Computed values

At the r2SCAN+rVV10 level, C6H6O6U [Pnnm] shows a field gradient Vzz (U) of 103 ×10²¹ V/m² and a field gradient's asymmetry (U) of 0.10. At the DFT (r2SCAN) level, Zr2NiP [Amm2] shows a field gradient Vzz (Ni) of 2.92 ×10²¹ V/m², a field gradient's asymmetry (Ni) of 0.75, a quadrupole coupling size (Ni) of 11.4 MHz, a highest NQR line (Ni) of 6.23 MHz, a field gradient Vzz (P) of -1.20 ×10²¹ V/m² and a field gradient's asymmetry (P) of 0.94.